[DFT (PBEsol)] niobium tungsten rhenium nitride (Nb₂W₃Re₃N₁₂) [No. 189]: theoretical density = 11.13 g/cm³, formation energy with respect to competing phases = -33 meV atom⁻¹, DOS(E_F) = 0.28 per eV per atom
[r2SCAN meta-GGA] aluminum nitride [No. 184]: theoretical density = 2.65 g/cm³, cohesive energy (E_coh) = 5.60 eV/atom [measured: AlN (P63mc): density 3.255 g/cm³, cohesive energy 5.76 eV per atom (heats of formation)]
[r2SCAN meta-GGA] iridium niobium nitride (Ir₂Nb₉N₈) [No. 160]: theoretical density = 10.03 g/cm³, formation energy with respect to competing phases = 88 meV atom⁻¹, cohesive energy (E_coh) = 6.94 eV/atom, DOS(E_F) = 0.26 per eV per atom
[r2SCAN meta-GGA] F1 Gd1 La3 O23 W6 [No. 1]: theoretical density = 6.86 g/cm³, formation energy with respect to competing phases = 58 meV atom⁻¹, cohesive energy (E_coh) = 6.66 eV/atom